r²SCAN run on tetragonal Sr2Au4Ga3Al in P-4m2, no. 115, Ga_Au^0 center (site 1 of 3), 30-atom supercell finished: density of states within about 0.4 eV of the Fermi energy = 0.405 states/eV per atom
r2SCAN+rVV10 run on hexagonal TiCu3 in P6_3/mmc, no. 194, Li_Cu center, 1 in every 18 substituted finished: density of states within about 0.4 eV of the Fermi energy = 0.821 states/eV per atom
GGA-PBEsol run on orthorhombic Co3NiIn12 in Amm2, no. 38 (remark: doubtful: the average over energy may be far from the value at the Fermi level itself, and can even change the other way) finished: density of states within about 0.4 eV of the Fermi energy = 0.454 states/eV per atom
r2SCAN+SOC run on tetragonal SrPtGa3 in I4mm, no. 107, Ag_Pt center, 1 in every 5 substituted finished: density of states within about 0.4 eV of the Fermi energy = 0.390 states/eV per atom
GGA-PBEsol run on cubic TiNbWAl in F-43m, no. 216, W_Ti^0 center, 32-atom supercell finished: density of states within about 0.4 eV of the Fermi energy = 0.798 states/eV per atom
GGA-PBEsol run on tetragonal diplatinum silicide, Ag_Si center, 1 in every 8 substituted finished: density of states within about 0.4 eV of the Fermi energy = 0.276 states/eV per atom
r²SCAN run on SnGe9 in Cm, B substituting for Ge (site 4 of 5), 1 in 27 finished: density of states within about 0.4 eV of the Fermi energy = 0.120 states/eV per atom
r²SCAN run on orthorhombic VAlFe2 in F222, no. 22 (remark: doubtful) finished: density of states within about 0.4 eV of the Fermi energy = 0.626 states/eV per atom, DOS spin polarization near E_F = -39.96 %, largest local spin magnetic moment μ_spin = 2.173 Bohr magnetons, excess enthalpy over a mechanical mixture of I4/mmm VAl3 and I4/mmm VFe3 = 22.33 meV per atom
GGA-PBEsol run on tetragonal WGe2 (tungsten digermanide) in I4/mmm, no. 139, Ta_W center, 1 in every 9 substituted finished: density of states within about 0.4 eV of the Fermi energy = 0.292 states/eV per atom
r2SCAN-L run on rhombohedral Hf2Se3 in R-3, no. 148, H_i^0 center, 30-atom supercell finished: density of states within about 0.4 eV of the Fermi energy = 0.406 states/eV per atom
vdW-DF-cx run on monoclinic La8RuIrPt2 in P2/m, no. 10, Ru_i^0 center, 24-atom supercell finished: density of states within about 0.4 eV of the Fermi energy = 0.880 states/eV per atom
GGA-PBEsol run on tetragonal Sr2CuNi3Sb4 in P-4m2, no. 115, C_i^0 center, 30-atom supercell finished: density of states within about 0.4 eV of the Fermi energy = 0.440 states/eV per atom
GGA-PBEsol run on monoclinic Hf4NbC2N3 in C2/m, no. 12, v_N^0 center (next to 6 Hf), 30-atom supercell finished: density of states within about 0.4 eV of the Fermi energy = 0.290 states/eV per atom
SCAN+rVV10 run on tetragonal Ba2MgGa7 in P-4m2, no. 115 finished: density of states within about 0.4 eV of the Fermi energy = 0.297 states/eV per atom
GGA-PBEsol run on trigonal La3Rh2PtSn3 in P31m, no. 157 finished: density of states within about 0.4 eV of the Fermi energy = 0.516 states/eV per atom
HSE run on Ba2IrAgC in P4/mmm, neutral C vacancy, 30-atom cell finished: density of states within about 0.4 eV of the Fermi energy = 0.411 states/eV per atom
r²SCAN run on cubic Cu3AsS4 in P-43m, no. 215 finished: density of states within about 0.4 eV of the Fermi energy = 0.358 states/eV per atom
GGA-PBEsol run on NiAs-type titanium monoselenide, Ge_Ti center, 1 in every 18 substituted finished: density of states within about 0.4 eV of the Fermi energy = 0.656 states/eV per atom
BEEF-vdW run on hexagonal Nb3S4 in P6_3/m, no. 176 finished: density of states within about 0.4 eV of the Fermi energy = 0.458 states/eV per atom
BEEF-vdW run on tetragonal Ni3Cu4 in I4/mmm, no. 139, v_Ni^0 center (next to 4 Cu and 8 Ni), 35-atom supercell finished: density of states within about 0.4 eV of the Fermi energy = 0.927 states/eV per atom, largest local spin magnetic moment μ_spin = 0.425 Bohr magnetons
r²SCAN run on orthorhombic HfZr5AlSb2 in Amm2, no. 38 finished: density of states within about 0.4 eV of the Fermi energy = 0.412 states/eV per atom
BEEF-vdW run on tetragonal Ti2RuNi2Al5 in P4/mmm, no. 123, Cd_Al center (13-fold site), 1 in every 20 substituted finished: density of states within about 0.4 eV of the Fermi energy = 0.633 states/eV per atom
HSEsol run on WMoRu6 in P-3m1 finished: density of states within about 0.4 eV of the Fermi energy = 0.800 states/eV per atom
r²SCAN run on Pt11Al5 in P2/m, Zn substituting for Pt (site 1 of 7), 1 in 22 finished: density of states within about 0.4 eV of the Fermi energy = 0.238 states/eV per atom